{"compound": "Ge3Sn", "space_group": "P-3m1", "system": "+0.8% biaxial strain in the (0001) plane", "method": "GFN1-xTB (tight binding)", "lowest ω_opt(Γ) (< 0 if imaginary) [cm-1]": 30.14}